An O atom (bonded to 1 In, 1 Ga and 2 Zn; 3.32 Å from the defect) at interstitial H (charge +1; as a hydroxyl; nearest metals Ga at 2.5 Å, Ga at 2.5 Å, Zn at 2.9 Å, In at 3.0 Å and In at 3.9 Å) in a-In–Ga–Zn–O with cation ratio In:Ga:Zn = 1:2:1 was studied in LAK on r²SCAN geometries (remark: such values missed their lab check; a learned potential made the glass), where its quadrupole coupling C_Q of ¹⁷O equals 1.46 MHz.

An O atom (bonded to 2 In and 2 Zn; 2.41 Å from the defect) at an O vacancy (charge +2; the missing O was bonded to 2 In and 1 Zn; nearest metals Zn at 2.1 Å, In at 2.4 Å, In at 2.8 Å, Zn at 3.1 Å and Zn at 3.1 Å) in a-In–Ga–Zn–O with cation ratio In:Ga:Zn = 2:1:3 was studied in HSE06 on r²SCAN geometries (remark: such values missed their lab check; a learned potential made the glass; includes a lasting rearrangement of the glass), where its quadrupole coupling C_Q of ¹⁷O equals 1.78 MHz.

An O atom (bonded to 3 In and 1 Ga; 2.64 Å from the defect) at interstitial H (charge +1; as a hydroxyl; nearest metals In at 2.3 Å, In at 2.6 Å, In at 2.7 Å, In at 2.9 Å and In at 3.3 Å) in amorphous In-Ga-Zn oxide (In:Ga:Zn = 3:1:1) was studied in r2SCAN (remark: such values missed their lab check; a learned potential made the glass; includes a lasting rearrangement of the glass; the sign means little, as η is near 1), where its quadrupole coupling C_Q of ¹⁷O equals -1.96 MHz and its field-gradient asymmetry η equals 0.93.

An O atom (bonded to 2 Ga and 1 Zn; 3.06 Å from the defect) at interstitial H (charge +1; as a hydroxyl; nearest metals Ga at 2.3 Å, Zn at 2.6 Å, Zn at 2.6 Å, Ga at 3.0 Å and Zn at 3.3 Å) in Ga-Zn-O in the amorphous phase (Ga:Zn at. ratio 2:1) was studied in HSE06 on r²SCAN geometries (remark: such values missed their lab check; a learned potential made the glass), where its quadrupole coupling C_Q of ¹⁷O equals 5.02 MHz.

An O atom (bonded to 1 In and 2 Ga; 2.87 Å from the defect) at an O vacancy with one H 2.1 Å away (charge -1; as H on metal; the missing O was bonded to 2 Ga and 1 Zn; the metals nearest to the vacant site are Ga at 1.6 Å, Zn at 1.9 Å, Ga at 1.9 Å, Ga at 2.7 Å and Zn at 3.4 Å) in a-In–Ga–Zn–O with cation ratio In:Ga:Zn = 2:1:1 was studied in LAK on r²SCAN geometries (remark: such values missed their lab check; a learned potential made the glass; it may ionize in a larger cell; metals trap two of the electrons, and in HSE06 such forms are almost never as stable as charge +1), where its quadrupole coupling C_Q of ¹⁷O equals 4.51 MHz.

An O atom (bonded to 3 Ga; 3.01 Å from the defect) at an O vacancy (charge 0; the missing O was bonded to 1 In and 2 Ga; nearest metals Ga at 1.5 Å, In at 1.6 Å, Ga at 2.6 Å, Ga at 3.3 Å and In at 3.4 Å) in In-Ga-O in the amorphous phase (In:Ga at. ratio 1:1) was studied in r2SCAN (remark: such values missed their lab check; a learned potential made the glass), where its quadrupole coupling C_Q of ¹⁷O equals 6.29 MHz and its field-gradient asymmetry η equals 0.64.

An O atom (bonded to 4 In; 3.38 Å from the defect) at an O vacancy (charge +2; the missing O was bonded to 3 In; nearest metals In at 2.2 Å, In at 2.4 Å, In at 2.6 Å, In at 3.0 Å and In at 3.4 Å) in In2O3 with an amorphous structure was studied in HSE06 on r²SCAN geometries (remark: such values missed their lab check; a learned potential made the glass), where its quadrupole coupling C_Q of ¹⁷O equals 1.81 MHz.

An O atom (bonded to 1 Ga and 3 Zn at 1.82 to 2.38 Å) in Ga-Zn-O in the amorphous phase (Ga:Zn at. ratio 1:5) (defect-free, quenched sample 7) was studied in r2SCAN (remark: such values missed their lab check; a learned potential made the glass), where its quadrupole coupling C_Q of ¹⁷O equals 3.81 MHz and its field-gradient asymmetry η equals 0.56.

An O atom (bonded to 3 In; 3.56 Å from the defect) at interstitial H (charge -1; as a hydroxyl; nearest metals Zn at 2.3 Å, Zn at 2.4 Å, In at 2.5 Å, Zn at 2.7 Å and Ga at 2.8 Å) in a-In–Ga–Zn–O with cation ratio In:Ga:Zn = 5:1:3 was studied in HSE06 on r²SCAN geometries (remark: such values missed their lab check; a learned potential made the glass; the structure isn't a minimum in HSE06; it may ionize in a larger cell; metals trap two of the electrons, and in HSE06 such forms are almost never as stable as charge +1; includes a lasting rearrangement of the glass), where its quadrupole coupling C_Q of ¹⁷O equals 4.80 MHz.

Within LAK on r²SCAN geometries, an O atom (bonded to 1 Ga and 3 Zn; 3.09 Å from the defect) at an O vacancy holding one H (charge +1; as H on metal; the missing O was bonded to 1 Ga and 2 Zn; nearest metals Zn at 1.6 Å, Zn at 1.9 Å, Ga at 2.8 Å, Ga at 3.2 Å and Ga at 3.4 Å) in Ga-Zn-O in the amorphous phase (Ga:Zn at. ratio 1:1) (remark: such values missed their lab check; a learned potential made the glass; includes a lasting rearrangement of the glass) is found to have a quadrupole coupling C_Q of ¹⁷O of -2.37 MHz.

Within r2SCAN, an O atom (bonded to 3 Ga; 2.55 Å from the defect) at interstitial H (charge -1; as a hydroxyl; nearest metals Ga at 2.5 Å, Ga at 2.6 Å, Ga at 2.8 Å, Ga at 3.0 Å and Ga at 3.2 Å) in amorphous In-Ga oxide (In:Ga = 1:5) (remark: such values missed their lab check; a learned potential made the glass; metals trap two of the electrons, and in HSE06 such forms are almost never as stable as charge +1; includes a lasting rearrangement of the glass) is found to have a quadrupole coupling C_Q of ¹⁷O of 5.47 MHz and a field-gradient asymmetry η of 0.58.

Within LAK on r²SCAN geometries, an O atom (bonded to 3 Ga; 3.14 Å from the defect) at an O vacancy holding one H (charge -1; as H on metal; the missing O was bonded to 2 Ga and 1 Zn; nearest metals Zn at 1.8 Å, Ga at 1.9 Å, Ga at 2.1 Å, Zn at 2.7 Å and Ga at 3.4 Å) in Ga-Zn-O in the amorphous phase (Ga:Zn at. ratio 1:2) (remark: such values missed their lab check; a learned potential made the glass; metals trap two of the electrons, and in HSE06 such forms are almost never as stable as charge +1) is found to have a quadrupole coupling C_Q of ¹⁷O of 5.15 MHz.